First-principles data

Task: estimate the GGA-PBEsol result for the scandium indium nitride Sc2InN3 (I4/mmm).
Answer: volume 11.6 Å³ per atom

Q: What does r²SCAN give for the magnesium cadmium oxide Mg2CdO3 (P-3m1)?
A: The volume is 10.5 Å³ per atom.